DFT results

According to r2SCAN meta-GGA, the (111) face of L12 VPt3 has a surface formation energy of 1.93 J/m2.

At the r2SCAN meta-GGA level, the (012) face of Zr3Zn11 in Immm, no. 71 shows a surface formation energy of 1.52 J/m2.

At the r2SCAN meta-GGA level, the (211) surface of MgNi4As2 in P42/mnm (no spin) shows a surface formation energy of 1.20 J/m2.

According to r2SCAN meta-GGA, the (001) surface of MnZnGe in Cmcm has a surface formation energy of 0.76 J/m2.

According to r2SCAN meta-GGA, the (20-1) face of EuSnI4 in P2/m, no. 10 has a surface formation energy of 0.09 J/m2.

At the GGA-PBEsol level, the (110) face of Cr3Si (trichromium silicide) in Pm-3n, no. 223 (ISPIN = 1) shows a surface formation energy of 3.54 J/m2.

At the r2SCAN meta-GGA level, the (100) face of FeTiTe in F-43m, no. 216 (ISPIN = 1) shows a surface formation energy of 1.94 J/m2.

According to r2SCAN meta-GGA, the (201) surface of Ti5Rh in Cmcm has a surface formation energy of 1.99 J/m2.

At the r2SCAN meta-GGA level, the (10-11) face of ZrTi2 in P6/mmm, no. 191 shows a surface formation energy of 1.84 J/m2.

According to r2SCAN meta-GGA, the (31-2) surface of TiV5 in C2/m has a surface formation energy of 2.46 J/m2.

According to r2SCAN meta-GGA, the (011) surface of Ti4Sn in Imma has a surface formation energy of 1.71 J/m2.

According to r²SCAN+rVV10, the (001) face of CuHgTe2 in I-42d, no. 122 has a surface formation energy of 0.47 J/m2.

According to r2SCAN meta-GGA, the (11-20) surface of Fe6Ga in R-3m has a surface formation energy of 2.25 J/m2.

According to r2SCAN meta-GGA, the (01-15) face of ilmenite-type nickel titanium trioxide has a surface formation energy of 1.22 J/m2.

According to r²SCAN+rVV10, the (31-1) face of Cd2Ge2Sb3P in C2, no. 5 has a surface formation energy of 0.58 J/m2.

At the r2SCAN meta-GGA level, the (110) face of monoclinic digallium trisulfide (remark: may be polar) shows a surface formation energy of 0.52 J/m2.

According to r²SCAN+rVV10, the (001) face of BiScSe3 in Pnma, no. 62 has a surface formation energy of 0.25 J/m2.

According to r²SCAN+rVV10, the (011) face of InTeS in P2_1/c, no. 14 has a surface formation energy of 0.44 J/m2.

According to r2SCAN meta-GGA, the (010) face of Ti2V3C4 in C2/m, no. 12 has a surface formation energy of 1.88 J/m2.

According to r2SCAN meta-GGA, the (110) face of YBiO4 in P2/c, no. 13 has a surface formation energy of 1.02 J/m2.

According to r2SCAN meta-GGA, the (10-12) face of Sc2HfN3 in P-3m1, no. 164 has a surface formation energy of 1.52 J/m2.

At the r2SCAN meta-GGA level, the (11-22) surface of Nb5Si3 in P63/mcm shows a surface formation energy of 2.15 J/m2.

According to r2SCAN meta-GGA, the (210) face of half-Heusler NbCoSb has a surface formation energy of 1.34 J/m2.

According to r2SCAN meta-GGA, the (101) face of Ti3Nb2Mo in P2_1/m, no. 11 has a surface formation energy of 2.16 J/m2.